Al₃Ta (space group I4/mmm), Ta_Al–Al_i defect pair, energetically most favorable configuration among those sampled, TiAl3 prototype, Strukturbericht D0_22 by r2SCAN + dilute-defect thermodynamics with r2SCAN vibrations (remark: not checked against measurements) => log₁₀ of the thermal-equilibrium defect concentration per lattice site at 400 °C at exact stoichiometry -37.6, log10 of the equilibrium defect site fraction (per lattice site) at 400 °C, 0.2 at.% Al excess -45.0, log10 of the equilibrium defect site fraction (per lattice site) at 400 °C, 0.2 at.% Ta excess -32.0
zinc blende GaN co-doped with 4.17% Be and 4.17% Si on the cation sites, zero external stress, random alloy modelled by one Ga₄₄Be₂Si₂N₄₈ SQS by DFT-r2SCAN (remark: not checked against measurements) => a-axis lattice constant 4.465 Å
4H-SiC, complex of an O atom occupying a C lattice site and a S atom occupying a C lattice site, most favourable atomic arrangement for each defect charge by DFT-HSE06 (remark: not checked against measurements) => lowest principal value of the force dipole tensor at defect charge q = +1, Fermi level at the top of the valence band (positive when it dilates the crystal) 6.7 eV, intermediate principal value of the force dipole tensor (elastic dipole, positive for dilation of the crystal) in the +1 charge state, E_F at the valence band top 11.8 eV, largest principal value of the elastic dipole tensor in charge state +1 with the Fermi level at the VBM (positive for lattice expansion) 30.7 eV
rutile TiO₂, complex of an Al atom occupying a Ti lattice site and a Mg atom occupying a Ti lattice site, charge 0, spin 1/2, about C1 symmetry, nucleus: O with 3 Ti at 1.92 to 2.03 Å, 2.98 Å from the atom with the most spin by r2SCAN on HSE06 geometries (remark: a lower, rearranged state exists) => quadrupolar coupling constant χ of oxygen-17 1.48 MHz, net unpaired spin inside the atomic Voronoi polyhedron 0.042 electrons